Simulation summary

Crystal	Space group	Theory	Remark	Result	measured
hexagonal LiHfNO	P-6m2, #187	r2SCAN	-	enthalpy of formation -2.42 eV per atom	-
MnCo4Al2In	Pmmm	PBEsol	-	enthalpy of formation -0.23 eV per atom	-
TiAuAl	F-43m	r2SCAN	-	K0 131 GPa	-
CdSiAs2	P-4m2	HSE06	doubtful	theoretical lowest direct bandgap 0.289 eV	CdSiAs2 (chalcopyrite, I-42d): band gap 1.6 eV (298 K)